First-principles data

We ran DFT-PBE on Ag2As2SnS6 [P-3] (remark: without LO-TO splitting) and found that its highest optical phonon frequency at Γ is 360 cm^-1.
We ran SCAN on SnPbSbH [Amm2] (on the lattice of PbSnSbF) and found that its DOS near EF (about ±0.2 eV) is 0.374 states/eV per atom and its mean magnitude of the group velocity on the Fermi surface is 8.117 10⁵ m/s.
We ran PET-OMAD-S+D3(BJ) (machine-learned potential) on ordered Ge0.5Si0.5O2 [Cmmm] (+1.5% biaxial strain in the (001) plane) and found that its strain energy Es is 5.322 meV atom⁻¹ and its average in-plane stress (tensile positive) is 6.394 GPa.
When CuAuNa2O4 [Amm2] is calculated with SevenNet-0 (machine-learned potential), the formation energy is -0.88 eV per atom.
We ran HSEsol on InAlAsSb [Pmm2] (on the lattice of AlInPSb) and found that its calculated E_gap is 0.95 eV.
We ran DFT-PBEsol on Ti2PbCaO6 [P4mm] (remark: doubtful: it includes the strain energy of another functional's geometry) and found that its formation energy is -2.75 eV per atom.
In the lab, Al2S3 (wurtzite) shows a band gap of 4.1 eV (298 K). We ran HSEsol on Al2S3 [R-3c] and found that its calculated E_gap is 3.31 eV.
When ordered In0.6Ga0.4P [R3m] is calculated with GFN1-xTB (tight binding), the atomic volume is 24.6 A^3/atom.
We ran MACE-MPA-0 (machine-learned potential) on NiPtFeMn [Pmmm] (remark: not the ground state) and found that its polycrystalline shear modulus in the Voigt-Reuss-Hill approximation is 89.66 GPa and its isotropic Young's modulus in the Voigt–Reuss–Hill (VRH) scheme is 231.2 GPa.
We ran MACE-MPA-0 (machine-learned potential) on cubic CsGeI3 [Pm-3m] and found that its energy relative to the P4/mbm phase is 0.00 meV atom⁻¹.
When MgTiO3 [Pm-3m] is calculated with PBE+U, the electron effective mass m* is 0.31 m_0.
We ran DFT-PBEsol on K2MoAgBr6 [Fm-3m] and found that its atomic volume is 30.1 A^3/atom.